Computed values

compound	case	theory	remark	ΔΦe, positive for increasing effective work function [eV]
Ti vacancy in a stack of amorphous HfO2 between TiN(001) electrodes with 5.2 more O per nm²	in the electrode, 4.3 Å from interface 1, coordinated by 6 N, 8.6×10¹³ cm⁻²	LAK	one site in one model; only its sign was checked against measurements	0.06